| Formula | Symmetry | Method | Result |
|---|---|---|---|
| NaTe2O6 | C2/m | r2SCAN meta-GGA | static permittivity 19.4 |
| orthorhombic RbSCN | Ima2 | r²SCAN, static, by perturbation theory | powder's static d 1.51 pm/V; static d for like polarisations in the best direction 2.64 pm/V |
| orthorhombic SrInPO$_{4}$ | Pnma | r²SCAN+rVV10 with independent particles and HSE06's gap, at 589 nm | birefringence at 589 nm, if that lies below the direct gap 0.115; refractive index at 589 nm, if that lies below the direct gap 2.06 |
| cubic Ca$_{3}$Be$_{3}$W$_{2}$O$_{12}$ | Ia$\bar{3}$d | r2SCAN meta-GGA | theoretical band gap 3.55 eV |
| rhombohedral Sc-Zr-Be-Al compound ScZrBeAl3 | R-3m | GGA-PBEsol | density 3.82 g/cm³; states at Fermi level 0.76 per eV per atom |
| trigonal BaIr$_{2}$AsP | P3$_{1}$ | r2SCAN meta-GGA | density 10.11 g/cm³; energy above competing phases 28 meV/atom; cohesive energy 5.36 eV/atom |
| TiP | P63/mmc | r2SCAN meta-GGA | volume 15.8 Å³/atom |
| monoclinic Y$_{2}$Mo$_{3}$Si$_{4}$ | P2$_{1}$/c | r2SCAN meta-GGA | volume 16.8 Å³/atom |
| PbZrO3 | R-3 | HSE06 hybrid DFT | theoretical band gap 3.90 eV |
| 2H-LiTaS$_{2}$ | - | r2SCAN meta-GGA | density 6.67 g/cm³; energy above competing phases -48 meV/atom; cohesive energy 5.31 eV/atom |
| rhombohedral LiSnF$_{3}$ | R3m | HSE06 hybrid DFT | theoretical band gap 4.89 eV |
| orthorhombic Hf(SO$_{4}$)$_{2}$·4H$_{2}$O | Fddd | HSE06 hybrid DFT | theoretical least direct gap 6.68 eV |
| V2O5 | P-1 | r2SCAN meta-GGA | net moment 0.00 μB/atom |
| monoclinic GaSi$_{3}$P | Cc | r2SCAN meta-GGA | volume 20.1 Å³/atom |
| LaY2IrI3 | P21/m | r²SCAN+rVV10 | net moment 0.00 μB/atom |
| Ba2Pd | R-3m | phonons alone in r²SCAN, at 300 K | mean free path of electrons at 300 K in r2SCAN 17.7 nm |